compound	system	functional	remark	result
OH-terminated amorphous SiO2 (4.1 OH nm⁻²)	reaction O-H* + Ru(EtCp)2 → O-Ru(EtCp)* + EtCpH (Ru(EtCp)2 = bis(ethylcyclopentadienyl)ruthenium) at a full inhibitor layer of 2,2,6,6-tetramethyl-3,5-heptanedione (enol) (bound by Hthd + OH* → C11H19O2* + H2O; 1.4 per nm²), lateral cell area: 1.45 nm²	rev-vdW-DF2//r2SCAN+rVV10	not checked against measurements; one patch of a glass that a learned potential made; the reference layer relaxed to a lower form; the slab has a lower form	transition-state energy relative to the separated reactants 2.36 eV; surface reaction barrier starting from the adsorbed state 3.12 eV; reaction energy from the separated reactants to the adsorbed products 1.74 eV; reaction energy including product desorption, relative to the separated reactants 3.02 eV
fluorinated MgO(111), with 13.1 bridging F per nm², after replacing 3.3 O per nm² by 2 F each	reaction O(surface) + 2 HF(g) → 2 F(surface) + H2O(g), 0.92 nm² cell	RPBE//r2SCAN+rVV10	not checked against measurements; a rebuilt layer, which a real surface needn't reach	mean differential reaction energy over the range from zero to this coverage -1.39 eV; mean reaction energy between 2.2 nm⁻² and this coverage -1.94 eV
amorphous indium gallium oxide with an atomic In:Ga ratio of 1:1	O atom (bonded to 4 In; 3.23 Å from the defect) at an O vacancy holding one H (charge +1; as H on metal; the missing O was bonded to 2 In and 1 Ga; nearest metals In at 1.8 Å, In at 2.0 Å, Ga at 2.8 Å, In at 3.6 Å and Ga at 3.7 Å)	DFT-r2SCAN	not checked against measurements; a learned potential made the glass; includes a lasting rearrangement of the glass; without the cell's charged background, about 0.2 eV higher per unit of positive charge; with the core hole its sign may differ	initial-state oxygen 1s core-electron binding energy minus its mean value in the film without defects -0.36 eV; initial-state O 1s core-level binding energy shift relative to the same atom in the defect-free structure 0.03 eV
the reaction CH3NC(CH3)N* → CH3CNCH3* + N* on Sc/Si-terminated ScSi(010) (axes c < a < b)	-	harmonic transition-state theory on r2SCAN+rVV10//rev-vdW-DF2	the same calculation in rev-vdW-DF2 missed its lab check on barriers; the program warned about an electronic state	log10 kf(200 °C) in s⁻¹ 1.1; log10 kf(300 °C) in s⁻¹ 3.0; log10 kf(400 °C) in s⁻¹ 4.3; log10 of the reverse rate constant in s⁻¹ at 300 °C, per site at unit coverages 8.6
H loss from adsorbed HCN to give CN* and H* on the Al/Ni termination of NiAl(110) after preadsorption of 7.5 Al(CH3)/nm²	simulation cell of 0.94 nm² in the surface plane	harmonic transition-state theory on RPBE//rev-vdW-DF2	the barrier may be too high, as the path starts above the reactants' lowest state; the saddle has no imaginary mode on a rigid slab; the layer rearranges into a higher form than its reference, and a lower one may exist; may be too fast, as any rise to the separated fragments isn't counted	log10 of the unblocked reaction probability per gas-surface encounter at 300 °C (no blocking by the layer) -22.8
amorphous InGaZnO4 (cooled at 3 K/ps)	In atom (bonded to 5 O; 3.86 Å from the defect) at an O vacancy (charge +2; the missing O was bonded to 1 In, 1 Ga and 2 Zn; nearest metals Zn at 1.8 Å, Zn at 1.8 Å, Ga at 2.7 Å, In at 3.0 Å and Zn at 3.0 Å)	DFT-r2SCAN	such values missed their lab check, which had only other elements; a learned potential made the glass; includes a lasting rearrangement of the glass	nuclear quadrupole interaction constant C_Q(¹¹⁵In) 159 MHz; EFG asymmetry parameter η 0.09
pristine (010) facet of β-phase Ga2O3	surface O atom (bonded to 2 Ga, and to Hf of the adsorbate; 0.1 Å above the adsorbate-free surface's top heavy atom) beside the adsorbed product of the step HfCl4 → HfCl3* + Cl*, adsorption density 0.73 nm⁻²	HSE06 ΔSCF on r2SCAN+rVV10 geometries	its lab check passed, but had no case like this; the surface is metastable, as it has a lower form; the product may have lower forms	O 1s binding energy (referenced to the vacuum level of the adsorbate-free surface, calibrated to one measured line) 537.23 eV; O 1s binding energy shift relative to the substrate peak 0.94 eV
wurtzite GaN co-doped with Zn (8.33% of cation sites) and Ta (4.17% of cation sites)	stress-free, one Ga42Zn4Ta2N48 SQS, most favourable unconstrained ferroelectric reversal path identified in a cell of 48 f.u.	r2SCAN+rVV10	-	volume per cation at the transition state 23.51 Å3; axial ratio c/a at the transition state 1.645; computed energy gap (at the transition state) 1.83 eV
gadolinium- and scandium-doped Pca2_1 ZrO2 with the two dopants on 6.25% and 6.25% of the cation sites respectively and 3.12% of the O sites vacant for charge compensation	σ = 0, single SQS configuration, Zr28Gd2Sc2O62	DFT-HSE06	not checked against measurements; a more distorted form of the stress-free polar phase is lower	ε∞ (mean) 4.56
amorphous 5:1:3 indium-gallium-zinc oxide	In atom (bonded to 6 O; 2.53 Å from the defect) (the lower in coupling of 2 such) at interstitial H (charge +1; as a hydroxyl; nearest metals In at 2.5 Å, In at 2.5 Å, In at 3.0 Å, In at 3.0 Å and In at 3.0 Å)	LAK on r2SCAN geometries	such values missed their lab check, which had only other elements; a learned potential made the glass	nuclear quadrupole interaction constant C_Q(¹¹⁵In) -220 MHz
Ir(111) slab with a p(2×2) array of O adatoms in threefold fcc positions (¼ monolayer)	C atom (bonded to H, O and 2 C) of intact adsorbed AlMe2(OiPr), adsorption density 0.98 nm⁻²	r2SCAN on r2SCAN+rVV10 geometries	at best metastable, as a reacted form is lower	ground-state QTAIM charge of C 0.47 e; q_Bader(C) with the core hole (hole charge included) -0.60 e; adsorbate's uptake of Bader electrons in response to core ionisation (overstates the charge transfer) 0.37
H_i near the o-Hf0.5Zr0.5O2(100)/a-SiO2 interface	depth of 1.4 Å in amorphous SiO2 from interface 2, 1 O neighbor(s) in charge state +1, 1 Hf and 1 Zr neighbor(s) in charge state -1	HISS	one site in one model; its depth differs with its charge; the same calculation in HSE06 missed its lab check	ε(+1/-1) above the valence band of orthorhombic-phase Hf0.5Zr0.5O2 5.38 eV
ZrO2 + 3.12 at.% Ti (cation basis), orthorhombic Pbca, antipolar	σ = 0, single SQS configuration, Zr31TiO64	DFT-PBEsol	not checked against measurements	shortest edge length of the pseudo-cubic unit cell 5.011 angstrom; middle pseudocubic lattice parameter 5.063 angstrom; pseudocubic long-axis length 5.240 angstrom
gaseous HfMe2	name: dimethylhafnium	ωB97X-D3(BJ)	-	zero-point vibrational energy 1.806 eV
amorphous gallium zinc oxide with an atomic Ga:Zn ratio of 1:5	Zn atom (bonded to 4 O; 3.68 Å from the defect) at interstitial H (charge -1; as H on metal; nearest metals Zn at 1.6 Å, Zn at 1.8 Å, Zn at 1.9 Å, Zn at 3.3 Å and Zn at 3.4 Å)	LAK on r2SCAN geometries	such values missed their lab check; a learned potential made the glass; usually not the lowest form at this charge	C_Q (e²qQ/h) of ⁶⁷Zn -17.5 MHz
w-AlN:Sc with Sc at 16.7% of cation sites	unstressed single-domain crystal, disorder represented by a single Al40Sc8N48 quasirandom cell	DFT (LDA)	-	piezoelectric strain coefficient d33 12.9 pm/V; piezoelectric strain coefficient d31 -4.9 pm/V; piezoelectric strain coefficient d15 -3.0 pm/V; substrate-clamped piezoelectric response d33,f along c 8.10 pm/V